Simulation summary

* CrHfTiO₇ (Pbcm, No. 57): r²SCAN+rVV10 enthalpy of formation -2.80 eV atom⁻¹
* LiAlO₂ (I-42d, No. 122): r²SCANh enthalpy of formation -2.96 eV atom⁻¹; vs observed: LiAlO2 (γ, P41212): formation enthalpy -1188.7 kJ/mol (298.15 K, solution calorimetry)
* Li₃Y₃SnF₁₆ (P-4, No. 81): r2SCAN enthalpy of formation -3.75 eV atom⁻¹
* Cs₃Cd₂NbS₆ (C2/c, No. 15): r²SCAN+rVV10 enthalpy of formation -1.18 eV atom⁻¹
* BaMn4N3 (P4/mmm): r2SCAN enthalpy of formation -0.38 eV atom⁻¹
* Mn6Cu2Ga (I4/mmm): r2SCAN enthalpy of formation -0.14 eV atom⁻¹
* GaSiBO₅ (P1, No. 1): r2SCAN enthalpy of formation -2.54 eV atom⁻¹
* Co₂PdSb₂ (Immm, No. 71): r2SCAN enthalpy of formation 0.10 eV atom⁻¹
* W₃Pb (P2₁/m, No. 11): r2SCAN enthalpy of formation 0.05 eV atom⁻¹
* LaRuSi (P4/nmm, No. 129): r²SCAN+rVV10 enthalpy of formation -0.84 eV atom⁻¹
* Zr₃Co₃GaSi₂ (Pnma, No. 62): r2SCAN enthalpy of formation -0.72 eV atom⁻¹
* NiMoN₂ (P6₃/mmc, No. 194): r2SCAN enthalpy of formation -0.16 eV atom⁻¹